Pb3Be3S2Se4 (space group Cm, no. 8) by DFT-r2SCAN -> computed bandgap 1.26 eV
BaAg2SbSi (space group I4mm, no. 107) by DFT-r2SCAN -> computed bandgap 0.00 eV
V2Fe (space group P-3m1, no. 164) by PET-OMat-S (machine-learned potential) -> compression modulus 197 GPa
Mg5SnSTeSe4 (space group Cm, no. 8) by DFT-PBEsol -> volumetric mass density 4.532 g cm⁻³, mean nearest-neighbour distance 2.701 angstrom, lattice parameter along the a axis 17.19 angstrom, length of lattice vector b 3.950 angstrom, unit-cell edge length c 7.939 angstrom, β angle of the conventional unit cell 103.3 deg
TaO2 (space group P21/c) by DFT-PBEsol -> DOS within ~0.4 eV of E_F 0.153 states/eV per atom
Hf2TiN (space group Cmmm) by PBEsol+DMFT -> highest long-lived on-site d-electron moment in the paramagnetic (PM) phase 0.182 Bohr magnetons, instantaneous d-shell moment (maximum over sites) 1.588 Bohr magnetons, quasiparticle mass enhancement 1.146
1T-PtS2 by HSE06+D3 -> computed bandgap 1.33 eV; vs lab value: band gap 0.95 eV (layer-type structure)
C4H8N2O4 (space group C2/m, no. 12), external pressure of 2 GPa by HSE06+D3 -> volumetric change -7.080 %
HfTiRh6 (space group P4/mmm, no. 123), (001)-plane biaxial strain: -1.2% by DFT-r2SCAN -> atomic volume 14.3 Å³/atom
Mg2SnO4 (space group C2/m, no. 12) by mTASK -> effective mass of electrons 0.38 m₀
Ag2InSbSe4 (space group Ama2, no. 40) by vdW-DF2 (remark: doubtful: it includes the strain energy of another functional's geometry) -> ΔH_f -0.19 eV/atom
C8H12S4 (space group P-1, no. 2) by HSE06+D3 -> computed direct band gap 2.809 eV
Sc5PSe4 (space group I4/m, no. 87) by DFT-HSE06 (remark: doubtful: it includes the strain energy of another functional's geometry) -> ΔH_f -1.80 eV/atom
CuInTe2 (space group Pmn21, no. 31) by mBEEF (remark: doubtful: the cell isn't fully relaxed) -> energy difference ΔE with respect to the I-42d phase 51.48 meV/atom
hedenbergite (CaFeSi2O6), spin-polarized, FM by LAK -> largest local spin magnetic moment μ_spin 3.696 Bohr magnetons
RuO2 (space group C2/m, no. 12), (001)-plane biaxial strain: +1% by MACE-MPA-0 (machine-learned potential) -> strain energy 1.461 meV/atom, half-trace of the in-plane stress tensor (compression negative) 2.067 GPa